DFT results

DFT-HSE06 predicts that Pt2CuS4 [P2/m] has a lattice constant a of 6.216 Å, a lattice constant b of 6.944 Å, a lattice constant c of 6.476 Å and a β of the conventional cell of 115.7 °.
DFT-r2SCAN predicts that a slab cut parallel to the (001) plane of N3Sc2Zr2 (approximately 11 Å thick, indexed in the ordered unit cell, with Sn on the outermost Zr sites) has a work function of 3.22 eV.